Calculated properties

Q: What does DFT (PBEsol) give for VCu2 in Immm?
A: The polycrystalline shear wave velocity is 2.446 km s⁻¹ and the Debye temperature derived from elastic moduli is 360.8 K.

Q: What does DFT (PBEsol) give for YGaAl2N4 in C2/m?
A: The hole effective mass (harmonic mean over directions) is 0.445 m_0.

Task: estimate the evGW@r²SCAN result for POCl3 in Pmn21 (at 3 GPa).
Answer: calculated band-gap energy 8.97 eV

Q: What does DFT (PBEsol) give for ordered Ga0.6Al0.4As in I-4m2, no. 119 (+2% biaxial strain in the (001) plane)?
A: The average volume per atom is 23.2 Å³/atom.